First-principles data

Task: estimate the r2SCAN+rVV10 result for vanadium tungsten selenide (VWSe4) (space group P-6m2) (remark: the magnetic order is undecided).
Answer: magnetic moment 0.17 μ_B/atom

Q: What does r²SCAN give for the Nb-Re compound Nb8Re (space group I4/mmm)?
A: The cell volume per atom is 17.6 Å3/atom.

Q: What does r²SCAN give for ternary skutterudite Ge3Ir2S3 (space group R-3)?
A: The density is 8.01 g/cm3, the energy above the convex hull of competing phases is -104 meV per atom and the cohesive energy is 4.93 eV atom⁻¹.
In experiments on IrGe1.5S1.5 (alloy, skutterudite-type, ordered anions, R-3), the density is 8.12 g/cm³ (298 K, X-ray density).

Task: estimate the r2SCAN+rVV10 result for SrZn2As2 (space group P-3m1).
Answer: density 5.54 g/cm3, energy above the convex hull of competing phases -91 meV per atom and cohesive energy 3.10 eV atom⁻¹